formula, space group, case, theory, remark, result
Ba₂SrSeO₆, #225, fluorine replacing oxygen (F_O), HSE06, further charges may be stable, (+/−) thermodynamic transition level above the valence band edge 3.09 eV; (+/−) thermodynamic transition level below the conduction band edge 1.48 eV
Si2N2O, Cmc21, P on Si's site, HSE06, some electrons of P_Si(-3) may be the host's own, (−/3−) thermodynamic transition level above the valence band edge 6.01 eV; (−/3−) thermodynamic transition level below the conduction band edge 0.59 eV
lanthanum zirconate, #227, lanthanum-site vacancy (V_La), HSE06, -, (3+/2+) thermodynamic transition level above the valence band edge 0.50 eV; (3+/2+) thermodynamic transition level below the conduction band edge 5.10 eV
SrCuSbOSe2, P21/m, La on Sr's site, DD-RSH-CAM, -, (+/−) thermodynamic transition level above the valence band edge 1.65 eV; (+/−) thermodynamic transition level below the conduction band edge 0.46 eV